Calculated properties

Calculations on the (100) surface of FrK2NbO4 [I-42m] (9.7 Å film) with r2SCAN yield a surface energy per unit area of 0.41 J m⁻². With r2SCAN, we obtain for the (110) surface of Nb4Ru5Ni [C2/m] (8.0 Å film) a surface energy per unit area of 2.75 J m⁻². Calculations on Ga2Mg5Ba (0 1 0) [Immm, no. 71] (12.2 Å thick film) with PBEsol yield a surface energy per unit area of 0.75 J m⁻². With r2SCAN, we obtain for the (001) surface of Hf2V2C3 [C2/m] (10.0 Å film) (remark: doubtful: it includes the strain energy of another functional's geometry) a surface energy per unit area of 2.30 J m⁻². With HSE06, we obtain for Cu2Au4Ba3 (0 1 0) [C2/m, no. 12] (6.9 Å thick film) (remark: doubtful: it includes the strain energy of another functional's geometry) a surface energy per unit area of 0.63 J m⁻². With PET-MAD-S 1.6 (machine-learned potential), we obtain for NbSr2N3 (0 0 1) [C2/c, no. 15] (6.2 Å thick film) a surface energy per unit area of 1.04 J m⁻². With PBEsol, we obtain for CdRb2O2 (0 0 1) [Pbcn, no. 60] (12.6 Å thick film) a surface energy per unit area of 0.37 J m⁻². Calculations on the (010) surface of Ti6CoCu5 [Cmm2] (12.9 Å film) with EAM (force field) yield a surface energy per unit area of 1.51 J m⁻². With N12, we obtain for Hg2SnCdSe4 (0 1 0) [Pmn21, no. 31] (15.0 Å thick film) (remark: doubtful: it includes the strain energy of another functional's geometry) a surface energy per unit area of 0.08 J m⁻². Calculations on Pt6Cr2B (1 1 1) [Fm-3m, no. 225] (9.2 Å thick film) with PBEsol yield a surface energy per unit area of 1.86 J m⁻². With HSE06, we obtain for RuFrF6 (11-20) [R-3m, no. 166] (8.1 Å thick film) a surface energy per unit area of 0.07 J m⁻². Calculations on FeNb6As2 (10-10) [P-62m, no. 189] (6.1 Å thick film) with r2SCAN+rVV10 yield a surface energy per unit area of 2.08 J m⁻². Calculations on V3PO7 (11-20) [R3m, no. 160] (4.0 Å thick film) with PBEsol yield a surface energy per unit area of 1.54 J m⁻². With PET-MAD-S 1.6 (machine-learned potential), we obtain for Zn2CaSb2 (10-11) [P-3m1, no. 164] (10.2 Å thick film) a surface energy per unit area of 0.42 J m⁻². Calculations on Ir4Fe3Cr (1 0 0) [I4/mmm, no. 139] (3.7 Å thick film) with PBEsol (remark: doubtful) yield a surface energy per unit area of 3.19 J m⁻². With LDA, we obtain for the (100) surface of InGaSSe [P2/m] (14.2 Å film) (remark: doubtful: it includes the strain energy of another functional's geometry) a surface energy per unit area of 0.77 J m⁻².